Computed values

r2SCAN+rVV10 predicts that a free-standing (100) film of 6 cation layers cut from polar orthorhombic (Pca21) HfO2 (polar axis c, 1×2 cell, bare, doped with 1 Ti for Hf per 51 Å² cell, dopants in the outermost cation layer) (remark: not checked against measurements; the k-mesh can miss a band edge) has an ionisation potential of the dopant-side surface of 8.49 eV, an ionization energy at the surface far from the dopants of 7.66 eV, an electron affinity (E_vac − E_C), near-dopant face of 4.32 eV, an electron affinity (EA) at the face farther from the dopants of 3.49 eV and a computed E_g (counting any surface states) of 4.17 eV.
RPBE//rev-vdW-DF2 predicts that SiFI₂(a) → SiFI(a) + I(a) on the Si-terminated (111) face of TiSi₂, Strukturbericht C54 has an activation energy from the adsorbed reactant of 0.05 eV.
CCSD(T)//PBE0-D3(BJ) predicts that the gas-phase reaction SiH3(OtBu) → SiH2 + tBuOH (remark: not checked against measurements) has a ΔH‡_298K for a single step of 316.8 kJ mol⁻¹.
CCSD(T)//ωB97X-D3(BJ) predicts that the gas-phase DI channel e⁻ + CFClI₂ → 2e⁻ + CFI₂⁺ + Cl has a 0 K thermochemical threshold energy of 10.73 eV.